## orthorhombic Ta3NbO10 [#25]
DFT-PBE results
mean electron effective mass: 0.59 electron masses

## hexagonal Sc2GaAlO6 [#187], uniaxial strain ∥ [0001]: -1.6%
DFT-PBE results
mean electron effective mass: 0.56 electron masses

## BN [P63/mmc]
non-SCC DFTB+LJ (tight binding) results
mean electron effective mass: 0.61 electron masses

## orthorhombic Mg3Zn2S5 [#71]
DFT-PBEsol results
remark: doubtful
mean electron effective mass: 0.34 electron masses

## trigonal ZrSi7C8 [#156]
GLLB-SC results
mean electron effective mass: 0.45 electron masses

## monoclinic MgZrO3 [#8]
vdW-DF2 results
mean electron effective mass: 1.55 electron masses

## cuprite Cu2O, +2.4% biaxial strain in (110), no Poisson relaxation
DFT-PBEsol results
mean electron effective mass: 0.93 electron masses
experiment: unstrained Cu2O (Pn-3m): electron mass = 1 m_e

## wurtzite MgO [#186], using the ZnO cell parameters
PW91 results
mean electron effective mass: 0.33 electron masses